First-principles data

We ran DFT (LDA) on a sheet of 2H-MoTe2 (space group P63/mmc) (3 layers) and found that its cleavage energy is 0.2 J m-2. We ran PBE0+D4 on a sheet of In4SSeTe2 (space group #6) (2 layers) and found that its computed min. direct gap is 2.304 eV. We ran DFT-PBE on the (100) surface of Co2NiSi6 (space group Immm) (7.6 Å film) and found that its average nearest-neighbor distance ⟨d_NN⟩ is 2.319 Å, its film thickness t from the outermost nuclear positions is 5.886 Å and its smallest interatomic separation is 2.289 Å. When Y3Au2 (space group P4/mbm) is calculated with PW91, the density of states N(E) averaged over approximately E_F ± 0.2 eV is 1.223 states/eV per atom. We ran DFT-PBE on Ag2Al3Ni(1 1 0) surface (space group #123) (4.2 Å film) and found that its surface energy σ is 1.0 J m-2. We ran MACE-MPA-0 (machine-learned potential) on CdInO4Sc (space group #160) and found that its min. optical phonon freq. at Γ (imag. as negative) is 56.39 1/cm. We ran DFT-PBE on a (11-20) film of Bi2CaMg2 (about 10 Å thick, with N for the outermost Bi) and found that its work function φ is 2.7 eV. We ran HSEsol on As2GaIn2Sb(11-20) surface (space group #156) (4.4 Å film) and found that its ionisation energy is 5.5 eV. When BiSSe2Y (space group #160) is calculated with DFT (LDA), the min. optical phonon freq. at Γ (imag. as negative) is 53.13 1/cm. We ran DFT (LDA) on Au2Mn(0 0 1) surface (space group #139) (4.3 Å film) and found that its magnetization M is 1.4 μ_B/atom. Experiment gives TiO2 (rutile, P42/mnm) a mean surface energy of 2.2 J/m² (surface enthalpy). We ran DFT-PBEsol on the (0 0 1) face of titanium(IV) oxide(B) (space group #12) (18.8 Å film) and found that its surface energy σ is 0.6 J m-2. Experiment gives Ni2B (I4/mcm) a formation enthalpy of -63.8 kJ/mol (tetragonal, 298 K). When dinickel boride (space group #140) is calculated with DFT (LDA), the formation energy from the elements is -0.4 eV atom⁻¹. When CuPt(11-20) surface (space group #187) (8.2 Å film) is calculated with DFT-PBE, the average nearest-neighbor distance ⟨d_NN⟩ is 2.588 Å, the film thickness t from the outermost nuclear positions is 6.712 Å and the smallest interatomic separation is 2.559 Å. We ran DFT-PBE on MnP-type NiSi (space group Pnma) and found that its density of states N(E) averaged over approximately E_F ± 0.2 eV is 0.260 states/eV per atom. In experiments on InP (F-43m), the surface energy is 0.86 J/m² (single crystal, (110) face, indentation bend fracture). When the (10-10) surface of InP (space group P63/mmc) (13.4 Å film) is calculated with DFT (LDA) (remark: doubtful: it includes the strain energy of another functional's geometry), the surface energy σ is 0.8 J m-2. When Bi4ClO4P(0 1 0) surface (space group #12) (7.8 Å film) is calculated with DFT-PBE, the EA is 3.5 eV. We ran DFT-PBEsol on CdMg2O6Zn3(10-10) surface (space group #157) (9.9 Å film) and found that its EA is 4.2 eV. We ran DFT-r2SCAN on the (11-20) surface of TiTaCN (space group R3m) (6.1 Å film) and found that its work function φ is 3.8 eV. We ran PBE+D3 on AlInO3 (space group #160) (remark: doubtful) and found that its hole effective mass m_h* harmonically averaged over directions is 1.513 m_0. When C14 Laves phase Au2K is calculated with PET-MAD-S 1.6 (machine-learned potential), the formation energy from the elements is -0.3 eV atom⁻¹. We ran DFT-r2SCAN on the Sn_In defect in In2NP (space group #115) (1 in 16) and found that its computed ε(lowest unoccupied) − ε(highest occupied) is 0.000 eV. When the neutral Ge_Sn defect (site 1 of 2) in Ge3Si2Sn (space group #156) (48-atom cell, from the pure elements) is calculated with PET-OMat-S (machine-learned potential), the formation enthalpy is -0.3 eV. When CoNi3Si8 (space group #221) is calculated with LAK (remark: doubtful), the density of states N(E) averaged over approximately E_F ± 0.4 eV is 0.178 states/eV per atom. When CoNi3Si4 (space group Pm) is calculated with DFT-PBE, the density of states N(E) averaged over approximately E_F ± 0.4 eV is 0.290 states/eV per atom. When FeMnNiPd (space group #99) is calculated with optB88-vdW, the magnetization M is 1.8 μ_B/atom. When AlNiY (space group #189) is calculated with DFT-r2SCAN, the formation energy from the elements is -0.6 eV atom⁻¹. We ran DFT-PBEsol on AlIn2NSb2 (space group #156) and found that its lattice parameter a is 4.133 Å and its c lattice constant is 10.38 Å. When the (010) surface of Na4SbVAs4 (space group I222) (10.5 Å film) is calculated with DFT-PBE, the surface energy σ is 0.5 J m-2. We ran DFT-PBE on H4NaO5P (space group #11) and found that its effective mass of electrons is 0.52 m_0. We ran WC on AuKS(1 0 0) surface (space group #63) (6.3 Å film) and found that its surface energy σ is 0.3 J m-2. When COTi2 (space group #166) is calculated with DFT (LDA), the formation energy from the elements is -2.0 eV atom⁻¹. We ran DFT-PBEsol on CHfNNb(11-20) surface (space group #160) (8.0 Å film) (remark: doubtful: it includes the strain energy of another functional's geometry) and found that its surface energy σ is 3.3 J m-2.